First-principles data

Crystal	System	Method	Remark	Result
bare (0001) face of ruthenium	reaction TiBr4 → TiBr3* + Br* at a full inhibitor layer of (dimethylamino)trimethylsilane (bound by SiMe3(NMe2) → SiC5H14N* + ½ H2; 1.9 per nm²), less one molecule per cell,, 10 Pa gas pressure, 1.57 nm² cell	transition-state theory on rev-vdW-DF2//r2SCAN+rVV10	not checked against measurements; an unconfirmed saddle; the inhibitors move aside, over an unknown barrier; with estimated vibrations	log10 of the forward rate constant from the adsorbed state (s⁻¹) at 400 °C 9.1
Mo(110)-(2×1)-O (0.5 ML, threefold hollow sites)	reaction O-[C3H9Si]* + Hf(NMe2)4 → O-Hf(NMe2)3* + [C3H9Si]NMe2 (Hf(NMe2)4 = tetrakis(dimethylamido)hafnium) at a full inhibitor layer of (dimethylamino)trimethylsilane (bound by SiMe3(NMe2) → SiC3H9* + C2H6N*; 1.1 per nm²), 10 Pa gas pressure, 1.82 nm² cell	transition-state theory on optB88-vdW//r2SCAN+rVV10	not checked against measurements; from a constrained structure, not a true saddle; the top is only an upper limit; the top may be a constrained point on the way into the layer; with estimated vibrations	log10 of the forward rate constant from the adsorbed state (s⁻¹) at 250 °C -13.8